Pt3Zn2, (0001)-oriented film, around 11 Å thick, {111} surface in the parent cubic setting, substitutional Rh on the outermost Pt sites | PBEsol | mean distance to the nearest neighbour: 2.553 Å | height between the outermost atoms: 8.112 Å | distance from a replaced site to the nearest atom of the rest of the film: 2.525 Å
luberoite (Pt5Se4) | PBEsol | density of states within about 0.4 eV of the Fermi level: 0.327 states/eV per atom
NbMo5Ir2 (space group P-4m2), neutral missing Nb atom, 32-atom simulation cell | HISS | density of states within about 0.4 eV of the Fermi level: 0.717 states/eV per atom
Nb3W2Mo2 (space group R-3m), (10-11) surface, 3.8 Å film | HSE06 (remark: doubtful: it includes the strain energy of another functional's geometry) | surface energy: 3.40 J/m²